We ran LC-ωPBE-D3(BJ)/SMD//B3LYP-D4 with no outer waters on [Co(H2O)6]^3+ + HO2^- <=> [Co(HO2)(H2O)5]^2+ + H2O (aqueous) (ligand, in any protonation state: peroxide) (remark: the same calculation in ωB97M-V/SMD missed its lab check; the method's mean absolute error on like measurements is 8.8 log units; a ligand is largely a radical, so the oxidation state is only formal) and found that its log10 of the binding constant at 25 °C is 42.1.
We ran r²SCAN-D4/SMD//B3LYP-D4 with 12 explicit outer waters on the aqueous equilibrium [Ni(H2O)6]²⁺ + NH3 ⇌ [Ni(NH3)(H2O)5]²⁺ + H2O (remark: the same calculation in ωB97M-V/SMD missed its lab check; the method's mean absolute error on like measurements is 1.9 log units) and found that its log10 of the binding constant at 25 °C is 5.3.
When the aqueous equilibrium [In(H2O)6]³⁺ + S2O3²⁻ ⇌ [In(S2O3)(H2O)5]⁺ + H2O (ligand, in any protonation state: thiosulfate) is calculated with r²SCAN-D4/SMD//B3LYP-D4 with no outer waters (remark: the same calculation in ωB97M-V/SMD missed its lab check; the method's mean absolute error on like measurements is 8.8 log units), the log10 of the binding constant at 25 °C is 20.7.
When the complex formation equilibrium [La(H2O)9]³⁺ + C2O4²⁻ ⇄ [La(C2O4)(H2O)7]⁺ + 2 H2O in aqueous medium (ligand, in any protonation state: oxalate) is calculated with LC-ωPBE-D3(BJ)/SMD//B3LYP-D4 with no outer waters (remark: the same calculation in ωB97M-V/SMD missed its lab check; the method's mean absolute error on like measurements is 8.8 log units), the log10 of the binding constant at 25 °C is 12.4.
We ran ωB97M-V/SMD//B3LYP-D4 with no outer waters on the conversion of aqueous [Zn(H2O)6]²⁺ to [Zn(C5H7O2)(H2O)4]⁺ with uptake of one C5H7O2⁻ and loss of 2 H2O (ligand, in any protonation state: acetylacetonate) (remark: this method missed its lab check; the method's mean absolute error on like measurements is 8.1 log units) and found that its log10 of the binding constant at 25 °C is 14.0 and its standard Gibbs energy of reaction at 25 °C is -80.0 kJ/mol.
When the aqueous equilibrium [Ru(NH3)2(H2O)4]²⁺ + NH3 ⇌ [Ru(NH3)3(H2O)3]²⁺ + H2O is calculated with DLPNO-CCSD(T)/CBS//B3LYP-D4 plus ωB97M-V/SMD solvation with no outer waters (remark: the same calculation in ωB97M-V/SMD missed its lab check; the method's mean absolute error on like measurements is 9.5 log units), the log10 of the binding constant at 25 °C is 8.9.
When the substitution of NH3 for H2O in aqueous [Ru(NH3)(H2O)5]²⁺ to form [Ru(NH3)2(H2O)4]²⁺ is calculated with ωB97M-V/SMD//B3LYP-D4 with no outer waters (remark: this method missed its lab check; the method's mean absolute error on like measurements is 8.1 log units), the log10 of the binding constant at 25 °C is 8.6 and the standard Gibbs energy of reaction at 25 °C is -49.0 kJ/mol.
When the aqueous complexation reaction [IrCl2(H2O)4]⁺ + Cl⁻ = [IrCl3(H2O)3]⁰ + H2O is calculated with PBE0-D3(BJ)/SMD//B3LYP-D4 with 12 explicit outer waters (remark: the same calculation in ωB97M-V/SMD missed its lab check; the method's mean absolute error on like measurements is 2.2 log units), the log10 of the binding constant at 25 °C is 3.5.
When the solution-phase equilibrium C7H4O3²⁻ + [Cu(H2O)6]²⁺ ⇌ [Cu(C7H4O3)(H2O)4]⁰ + 2 H2O (solvent: water) (ligand, in any protonation state: salicylate) is calculated with LC-ωPBE-D3(BJ)/SMD//B3LYP-D4 with no outer waters (remark: the same calculation in ωB97M-V/SMD missed its lab check; the method's mean absolute error on like measurements is 8.8 log units), the log10 of the binding constant at 25 °C is 27.2.
We ran ωB97M-V/SMD//B3LYP-D4 with 12 explicit outer waters on complex formation in water (C5H7O2⁻ + [Sc(H2O)7]³⁺ ⇌ [Sc(C5H7O2)(H2O)5]²⁺ + 2 H2O) (ligand, in any protonation state: acetylacetonate) (remark: this method missed its lab check; the method's mean absolute error on like measurements is 1.8 log units) and found that its log10 of the binding constant at 25 °C is 10.6 and its standard Gibbs energy of reaction at 25 °C is -60.6 kJ/mol.
When the aqueous equilibrium [Sn(H2O)5]²⁺ + C3H4N2 ⇌ [Sn(C3H4N2)(H2O)3]²⁺ + 2 H2O (ligand, in any protonation state: pyrazole) is calculated with ωB97M-V/SMD//B3LYP-D4 with 12 explicit outer waters (remark: this method missed its lab check; the method's mean absolute error on like measurements is 1.8 log units), the log10 of the binding constant at 25 °C is 0.2 and the standard Gibbs energy of reaction at 25 °C is -1.3 kJ/mol.
We ran PBE0-D3(BJ)/SMD//B3LYP-D4 with no outer waters on the binding of NO3⁻ to [Cu(H2O)4]⁺ in water to form [Cu(NO3)(H2O)3] and H2O (ligand, in any protonation state: nitrate) (remark: the same calculation in ωB97M-V/SMD missed its lab check; the method's mean absolute error on like measurements is 8.8 log units) and found that its log10 of the binding constant at 25 °C is 1.0.
When the aqueous-phase ligand exchange equilibrium [Co(NH3)3(H2O)3]³⁺ + NH3 ⇄ [Co(NH3)4(H2O)2]³⁺ + H2O is calculated with ωB97M-V/C-PCM//B3LYP-D4 with no outer waters (remark: the same calculation in ωB97M-V/SMD missed its lab check; a species may have a lower form), the log10 of the binding constant at 25 °C is 10.0.
When the aqueous equilibrium [Y(H2O)8]³⁺ + C2H4NO2⁻ ⇌ [Y(C2H4NO2)(H2O)6]²⁺ + 2 H2O (ligand, in any protonation state: glycinate) is calculated with ωB97M-V/SMD//B3LYP-D4 with 12 explicit outer waters plus a DLPNO-CCSD(T) correction found without them (remark: the same calculation in ωB97M-V/SMD missed its lab check; the method's mean absolute error on like measurements is 2.3 log units), the log10 of the binding constant at 25 °C is 6.3.
We ran ωB97M-V/C-PCM//B3LYP-D4 with no outer waters on the solution-phase equilibrium C3H2O4²⁻ + [Pd(H2O)4]²⁺ ⇌ [Pd(C3H2O4)(H2O)2]⁰ + 2 H2O (solvent: water) (ligand, in any protonation state: malonate) (remark: the same calculation in ωB97M-V/SMD missed its lab check) and found that its log10 of the binding constant at 25 °C is 37.0.
When the binding of CH2N5⁻ to [Zn(CH2N5)(H2O)5]⁺ in water to form [Zn(CH2N5)2(H2O)4] and H2O (ligand, in any protonation state: 5-aminotetrazolate) is calculated with ωB97M-V/SMD//B3LYP-D4 with 12 explicit outer waters (remark: this method missed its lab check; the method's mean absolute error on like measurements is 1.8 log units), the log10 of the binding constant at 25 °C is 3.0 and the standard Gibbs energy of reaction at 25 °C is -16.9 kJ/mol.